Formula & Symmetry & Case & Functional & Remark & Result \\
\hline
trigonal Al$_{5}$InP$_{2}$As$_{4}$ & P3m1, trigonal & - & GFN1-xTB (tight binding) & without LO-TO splitting & highest Γ-point phonon frequency 435 1/cm \\
monoclinic LuHOSe & P2$_{1}$/m, monoclinic & - & HSE06 & - & calculated band gap E$_{g}$ 3.18 eV \\
monoclinic PtCoBr$_{6}$ & C2/m, monoclinic & in the ferromagnetic phase & B1WC & - & calculated band gap E$_{g}$ 2.07 eV \\
rhombohedral ZnCd$_{3}$Te$_{4}$ & R3m, rhombohedral & - & HSE06 & - & calculated band gap E$_{g}$ 1.54 eV \\
rhombohedral Ru$_{3}$VNbSi$_{2}$ & R3m, rhombohedral & +2% biaxial strain parallel to (0001) & r2SCAN & doubtful: the gap is so narrow that the bands may be crossed or inverted & calculated minimum direct band gap 0.677 eV \\
hexagonal Ti$_{3}$YN$_{4}$ & P6$_{3}$/mmc, hexagonal & - & r2SCAN & - & electronic DOS in a window of about ±0.4 eV centered on the Fermi energy 0.369 states/eV per atom; shear modulus (VRH average) 173.6 GPa; Hill Young's modulus E$_{H}$ 424.2 GPa; C11 471.2 GPa; C12 130.1 GPa; C13 147.3 GPa \\
monoclinic SnCdPb$_{6}$S$_{8}$ & P2/m, monoclinic & - & r2SCAN & - & unit-cell parameter a 7.237 angstrom; lattice parameter b 4.167 angstrom; lattice parameter c 13.80 angstrom; crystallographic density D$_{x}$ 7.017 g/cm³; mean nearest-neighbour (NN) spacing 2.875 angstrom; lattice parameter β (conventional cell) 100.2 degrees \\
trigonal MgCd$_{5}$Se$_{4}$Te$_{2}$ & P3m1, trigonal & - & SOGGA & - & shear modulus (VRH average) 13.72 GPa; Hill Young's modulus E$_{H}$ 37.56 GPa; C11 67.54 GPa; C12 40.79 GPa; C13 35.30 GPa \\